Q: What does PBE give for the (11-20) surface of GaAlP2 (space group P3m1) (5.8 Å film)?
A: The E_vac − E_CBM is 4.55 eV.